formula & system & method & DOS near E$_F$ (about ±0.2 eV) [states/eV per atom] & mean magnitude of the group velocity on the Fermi surface [10⁵ m/s] & spin polarisation of the electronic states near the Fermi level [%] & largest local spin magnetic moment μ$_{spin}$ [μB] & measured \\
\hline
cubic PrO$_2$ & under 4 GPa & LDA & 2.691 & 0.417 & 100 & 1.121 & PrO2 (Fm-3m) at ambient pressure: ordered moment 0.6 μB (for Pr, low temperature, approximate value) \\